Computed values

r2SCAN gives MoScN2 (space group C2/m, monoclinic) a theoretical band gap of 0.15 eV.

r2SCAN predicts that ZnGa2HfS6 (space group C2/m) has a formation energy of -1.14 eV/atom.